Simulation summary

At the DFT-PBEsol level, Sc substituting for Pt (10-fold site) in platinum germanide Pt3Ge2 (Cmcm, No. 63) (site fraction 1/18) shows a ΔE_sub of -1.26 eV.
At the DFT-r2SCAN level, Mn substituting for Sc in B2 ScRu (Pm-3m, No. 221) (site fraction 1/16) shows a ΔE_sub of 0.99 eV.
At the DFT-HSE06 level, Mg substituting for In (site 3 of 5) in Ca3In12Sn intermetallic (P4/mmm, No. 123) (site fraction 1/24) shows a ΔE_sub of 0.12 eV.
At the r²SCAN+D4 level, O substituting for N (next to 1 Al and 3 Ga) in indium gallium aluminum nitride InGa3Al2N6 (P31m, No. 157) (site fraction 1/18) (remark: doubtful: it includes the strain energy of another functional's geometry) shows a ΔE_sub of -0.64 eV.
According to SG4, As substituting for Ti in C11b Ti2Pd (site fraction 1/18) (remark: doubtful: it includes the strain energy of another functional's geometry) has a ΔE_sub of -0.55 eV.
According to DFT-HSE06, Ti substituting for Al (site 3 of 3) in MoAl5 intermetallic (P6_322, No. 182) (site fraction 1/30) has a ΔE_sub of 0.01 eV.
At the MS1 level, Au substituting for Rh (next to 5 Rh and 7 Ru) in Ru5Rh7 intermetallic (P2/m, No. 10) (site fraction 1/14) (remark: doubtful: it includes the strain energy of another functional's geometry) shows a ΔE_sub of 0.77 eV.
According to DFT-HSE06, H substituting for O (site 1 of 3) in α-lanthanum metaborate (site fraction 1/36) has a ΔE_sub of 6.87 eV.
At the BEEF-vdW level, Fe substituting for Mg in lithium niobate-type magnesium metatitanate (site fraction 1/8) shows a ΔE_sub of 3.97 eV.
According to DFT-r2SCAN, Ge substituting for Ga in zirconium gallium carbide Zr2GaC (R3m, No. 160) (site fraction 1/7) has a ΔE_sub of -0.41 eV.
At the r²SCAN+D3(BJ) level, S substituting for Br (site 2 of 5) in cesium hafnium bromide CsHf2Br9 (P2/c, No. 13) (site fraction 1/36) (remark: doubtful: it includes the strain energy of another functional's geometry) shows a ΔE_sub of 2.62 eV.
According to DFT-PBEsol, S substituting for Te in Ag1 La1 Se1 Te1 (P2_1/c, No. 14) (site fraction 1/8) has a ΔE_sub of -0.30 eV.
According to DFT-r2SCAN, Si substituting for Cu in Cu2HgSnTe4 (I-42m) (1 in 8) (remark: doubtful) has a ΔE_sub of 2.45 eV.
According to DFT-HSE06, Cl substituting for Br in rock-salt silver(I) bromide (site fraction 1/16) has a ΔE_sub of -0.13 eV.
At the r²SCAN+rVV10 level, Al substituting for Zn (site 1 of 3) in calcium palladium zinc silicide Ca2PdZn4Si3 (P-4m2, No. 115) (site fraction 1/12) shows a ΔE_sub of -0.02 eV.
At the DFT-PBEsol level, Pt substituting for Au (site 1 of 2) in AuIn2 intermetallic (P31m, No. 157) (site fraction 1/9) shows a ΔE_sub of -0.72 eV.
At the DFT-PBEsol level, In substituting for Sn in a sheet of SnPt2Se6 (1 in 4) shows a ΔE_sub of 0.80 eV.
At the SevenNet-l3i5 (machine-learned potential) level, La substituting for Sr in SrHgPb intermetallic (Cmc2_1, No. 36) (site fraction 1/8) shows a ΔE_sub of -0.19 eV.
According to r²SCAN+SOC, Y substituting for Pt in NiAs-type PtSn (site fraction 1/16) (remark: doubtful: it includes the strain energy of another functional's geometry) has a ΔE_sub of 1.29 eV.
At the DFT (LDA) level, P substituting for O (next to 2 Bi) in bismuth molybdenum oxide Bi6MoO12 (R-3, No. 148) (site fraction 1/24) (remark: doubtful: it includes the strain energy of another functional's geometry) shows a ΔE_sub of 6.49 eV.
At the DFT (LDA) level, B substituting for Al in ordered In0.25Ga0.5Al0.25Sb (I-42m, No. 121) (site fraction 1/5) (remark: doubtful: it includes the strain energy of another functional's geometry) shows a ΔE_sub of 1.62 eV.
According to DFT-r2SCAN, vanadium substituting for W in ordered W0.5Mo0.5Ni (P4/mmm, No. 123) (site fraction 1/8) has a ΔE_sub of -0.70 eV.
At the DFT-PBEsol level, In substituting for Ga in LaAuGa2 intermetallic (R-3m, No. 166) (site fraction 1/16) shows a ΔE_sub of 0.45 eV.
At the DFT-r2SCAN level, N substituting for O (site 2 of 3) in barium tin oxide BaSn2O3 (Pca2_1, No. 29) (site fraction 1/12) shows a ΔE_sub of 4.18 eV.
At the r²SCAN+SOC level, Cd substituting for Pt in Cu3Au-type Pt3Sn (site fraction 1/24) (remark: doubtful: it includes the strain energy of another functional's geometry) shows a ΔE_sub of 0.52 eV.
At the r²SCAN+D3(BJ) level, P substituting for S (site 7 of 7) in ordered WS1.75Te0.25 (Pm, No. 6) (site fraction 1/28) shows a ΔE_sub of 1.93 eV.
At the r²SCAN+rVV10 level, Mg substituting for Cu in Ba2 Cu2 S1 Se2 (C2/m, No. 12) (site fraction 1/8) (remark: doubtful: it includes the strain energy of another functional's geometry) shows a ΔE_sub of -0.61 eV.
According to DFT-PBEsol, C substituting for N (site 4 of 4) in titanium vanadium nitride Ti5VN3 (Cmmm, No. 65) (site fraction 1/12) has a ΔE_sub of 2.20 eV.
At the MS-PBEl level, Cs substituting for Ba in Ba3 Ge1 O5 (P-43m, No. 215) (site fraction 1/12) (remark: doubtful: it includes the strain energy of another functional's geometry) shows a ΔE_sub of 3.53 eV.
At the DFT-PBEsol level, Ag substituting for Mg in SrMgCu2Si2 (P-3m1) (1 in 4) shows a ΔE_sub of 0.72 eV.
At the MACE-MPA-0 (machine-learned potential) level, Ge substituting for In in InSn3 (I4/mmm) (1 in 8) (remark: doubtful: it relaxed to a cell whose proportions differ from the given one's by over 8%) shows a ΔE_sub of 0.44 eV.
According to DFT-r2SCAN, Mg substituting for Hg in RhHg2 intermetallic (P4/mmm, No. 123) (site fraction 1/16) has a ΔE_sub of -0.74 eV.